Simulation summary

With HSE06, we obtain for rock-salt indium arsenide [Fm-3m] a density of electronic states g(E) within roughly 0.4 eV on either side of the Fermi level of 0.437 states/eV per atom.

With r²SCAN+SOC, we obtain for a neutral Al monovacancy (next to 8 Al, 1 Mo and 3 Ta) in TaMoCuAl$_{8}$ [Cm] (33-atom supercell) a density of electronic states g(E) within roughly 0.4 eV on either side of the Fermi level of 0.296 states/eV per atom.

With HISS, we obtain for a neutral Sc-on-Pd antisite (13-fold site) in ScPd6Sn2 [P-62m] (27-atom cell) a density of electronic states g(E) within roughly 0.4 eV on either side of the Fermi level of 0.229 states/eV per atom.

With PBEsol, we obtain for a neutral Sr vacancy (next to 4 Rh and 4 Si) in Sr2Rh2GeSi [P4mm] (24-atom cell) a density of electronic states g(E) within roughly 0.4 eV on either side of the Fermi level of 0.543 states/eV per atom.

Calculations on As at the Se position (2-fold site) in Ag$_{2}$TeSe$_{4}$ [Pbam] (substituted fraction x = 1/16) with LDA (remark: doubtful: the cells may differ in a second way, such as a distortion that only some of them made, so their differences needn't come from the stated change) yield a density of electronic states g(E) within roughly 0.4 eV on either side of the Fermi level of 0.406 states/eV per atom.

With MS-PBEl, we obtain for a neutral La interstitial in La2Y3ScTe6 [P-1] (36-atom cell) a density of electronic states g(E) within roughly 0.4 eV on either side of the Fermi level of 0.668 states/eV per atom.

Calculations on Hf at the Ca position in Ba$_{3}$CaAu [R-3m] (substituted fraction x = 1/7) with r2SCAN yield a density of electronic states g(E) within roughly 0.4 eV on either side of the Fermi level of 1.419 states/eV per atom.

With rVV10, we obtain for LaCu$_{2}$Sb$_{2}$Se$_{2}$O$_{4}$ [I4/mmm] a density of electronic states g(E) within roughly 0.4 eV on either side of the Fermi level of 0.308 states/eV per atom.

With r2SCAN, we obtain for P at the Se position in Ni$_{3}$InSnSe$_{2}$ [R-3m] (substituted fraction x = 1/8) a density of electronic states g(E) within roughly 0.4 eV on either side of the Fermi level of 0.474 states/eV per atom.

With SCAN, we obtain for Hf3Ti2Pt3 [P63/mcm] a density of electronic states g(E) within roughly 0.4 eV on either side of the Fermi level of 0.793 states/eV per atom.

With rVV10, we obtain for AgCu2AsSe4 [Fmm2] a density of electronic states g(E) within roughly 0.4 eV on either side of the Fermi level of 0.443 states/eV per atom.

With HSE06, we obtain for a neutral Ba monovacancy (13-fold site) in Ba$_{4}$Ni [Fdd2] (30-atom supercell) a density of electronic states g(E) within roughly 0.4 eV on either side of the Fermi level of 0.803 states/eV per atom.

Calculations on Y at the Sr position in Sr$_{2}$CaPd$_{4}$In$_{3}$ [C222] (substituted fraction x = 1/6) with AM05 yield a density of electronic states g(E) within roughly 0.4 eV on either side of the Fermi level of 0.568 states/eV per atom.

Calculations on neutral Al on the Sn site in Sc$_{6}$AlSn [P4/mmm] (32-atom supercell) with BLYP yield a density of electronic states g(E) within roughly 0.4 eV on either side of the Fermi level of 1.424 states/eV per atom.

Calculations on MnCo$_{2}$Ge [P4/mmm] with r2SCAN yield a density of electronic states g(E) within roughly 0.4 eV on either side of the Fermi level of 0.446 states/eV per atom, a spin polarization near the Fermi level of 42.05 %, a G$_{H}$ of 104.8 GPa, a VRH-averaged elastic modulus E of 269.0 GPa, a C$_{11}$ of 360.9 GPa and a C$_{12}$ of 94.50 GPa.

With HSE06, we obtain for W substituting for Ti in Heusler TiCo2Al [Fm-3m] (25% W) (remark: doubtful) a density of electronic states g(E) within roughly 0.4 eV on either side of the Fermi level of 0.209 states/eV per atom, a spin polarization near the Fermi level of 52.82 %, a net spin magnetisation per cell of 6 μ_B and a largest atomic spin magnetic moment of 1.238 μ_B.

With PBEsol, we obtain for Cd at the Ga position (site 2 of 2) in VFe$_{4}$Ga$_{3}$ [I4/mmm] (substituted fraction x = 1/15) a density of electronic states g(E) within roughly 0.4 eV on either side of the Fermi level of 0.939 states/eV per atom, a spin polarization near the Fermi level of -36.82 %, a net spin magnetisation per cell of 6.551 μ_B and a largest atomic spin magnetic moment of 0.632 μ_B.

With r2SCAN, we obtain for Ni at the Nb position in NbS (niobium monosulfide) [P3m1] (substituted fraction x = 1/18) a density of electronic states g(E) within roughly 0.4 eV on either side of the Fermi level of 0.528 states/eV per atom.

With r2SCAN, we obtain for Rh$_{2}$B [Pnma] a density of electronic states g(E) within roughly 0.4 eV on either side of the Fermi level of 0.711 states/eV per atom.

Calculations on Nb at the Hf position (site 1 of 3) in ScHf$_{5}$C$_{6}$ [C2/m] (substituted fraction x = 1/20) with HSE12s yield a density of electronic states g(E) within roughly 0.4 eV on either side of the Fermi level of 0.172 states/eV per atom.

With HSE06, we obtain for a neutral Al monovacancy (4-fold site) in LaIr$_{2}$CoAl$_{4}$ [R-3m] (32-atom supercell) a density of electronic states g(E) within roughly 0.4 eV on either side of the Fermi level of 0.352 states/eV per atom.

With PBEsol, we obtain for neutral Ga on the Ir site in Y$_{2}$Ir$_{3}$Ga [R-3m] (24-atom supercell) (remark: doubtful: the average over energy may be far from the value at the Fermi level itself, and can even change the other way) a density of electronic states g(E) within roughly 0.4 eV on either side of the Fermi level of 0.570 states/eV per atom.

With HSE06, we obtain for Co at the Pt position in Sr$_{5}$PtAg$_{2}$ [P-1] (substituted fraction x = 1/4) a density of electronic states g(E) within roughly 0.4 eV on either side of the Fermi level of 0.518 states/eV per atom.

With r²SCAN+SOC, we obtain for BaMg$_{6}$Al$_{2}$ [P4/mmm] a density of electronic states g(E) within roughly 0.4 eV on either side of the Fermi level of 0.405 states/eV per atom.